Computed values

Calculations on PdGeS (space group Pca21) with r2SCAN yield an ε∞ of 21.54.

With r2SCAN, we obtain for KBF4 (potassium fluoroborate) (space group F-43m) an ε∞ of 1.71, a minimum optical vibrational frequency of -82 cm⁻¹ and a highest zone-centre vibrational frequency including the LO shift of 1155 cm⁻¹.